DFT results

Task: estimate the transition-state theory on PBEsol with r2SCAN+rVV10's prefactor result for one adsorbed Cu atom at an A-type step (square microfacet) of Cu(111) with an alternating Cu–In step edge (remark: the same calculation in r2SCAN+rVV10 missed its lab check on barriers; the adatom is metastable, as it's lower once it enters or rearranges the surface; the added element's arrangement is assumed).
Answer: jump rate per path over the step edge to the lower terrace at 25 °C 220 s⁻¹, jump rate per path over the step edge to the lower terrace at 100 °C 28000 s⁻¹, jump rate per path over the step edge to the lower terrace at 250 °C 6.8e+06 s⁻¹ and jump rate per path over the step edge to the lower terrace at 400 °C 1.4e+08 s⁻¹

Q: What does transition-state theory on PBEsol give for the Ir monomer at an A step (square microfacet) on Ru(0001) (remark: the same calculation in r2SCAN+rVV10 missed its lab check on barriers)?
A: The jump rate per path over the step edge to the lower terrace at 25 °C is 8.4e-05 s⁻¹, the jump rate per path over the step edge to the lower terrace at 100 °C is 0.17 s⁻¹, the jump rate per path over the step edge to the lower terrace at 250 °C is 1000 s⁻¹ and the jump rate per path over the step edge to the lower terrace at 400 °C is 130000 s⁻¹.